compound & system & method & remark & mean reaction energy (from zero up to this coverage) [eV] & mean reaction energy (from 0.7 per nm² up to this coverage) [eV] \\
\hline
initially bare Au(100), after adsorbing 3.0 H per nm² & reaction 1/2 H2(g) → H(surface), 1.34 nm² cell & r2SCAN+rVV10 & this method missed its lab check & -0.02 & -0.03 \\